Computed values

LAK predicts that H on O's site in a stack of monoclinic HfO2(010) between TiN(001) electrodes with 3.7 more O per nm² (2.0 Å from the electrode's outer plane at interface 1, at a site bonded to 2 Hf + 1 Ti, 9.4×10¹³ per cm²) (remark: one site in one model; not checked against measurements) has a formation energy at the electrode's Fermi level (against H2 molecules and O2 molecules) of 4.72 eV.